Simulation summary

compound; symmetry; system; method; remark; theoretical smallest direct gap [eV]; experimental value
Mg3 O4 Zn1; P-43m; pressure: 4 GPa; DD-r²SCANH; -; 6.138; -
O3 Sc1 Y1; Imma; -; SCAN+rVV10; -; 4.162; -
Zn2SiO4-III; Pnma; -1% (010) biaxial strain; r²SCAN+D3(BJ)-ATM; -; 3.380; unstrained Zn2SiO4 (willemite, R-3): band gap 5.4 eV
Ge3 Si4 Sn1; Cm; -1% (001) biaxial strain; HSEsol; doubtful; 0.812; -